Computed values

compound & case & functional & remark & S binding energy at fixed charge state q = +2 (free-atom reference, positive = bound) [eV] & energy released on binding a free S atom, with the Fermi level at the valence-band maximum of amorphous InGaZnO$_{4}$ [eV] & binding energy with respect to atomic S (positive = exothermic binding) at E$_{F}$ = E$_{V}$ + E$_{g}$/2 of amorphous InGaZnO$_{4}$ [eV] \\
\hline
oxygen-vacancy–sulfur complex near the interface of an amorphous Al$_{2}$O$_{3}$ film on amorphous InGaZnO$_{4}$ & at a depth of 1.5 Å in amorphous InGaZnO$_{4}$ from interface 1 & HISS & one site in one model; a nearby site is lower; a lower state of another sort isn't counted; a lower structure may be missing; not checked against measurements & 3.14 & 3.14 & 3.14 \\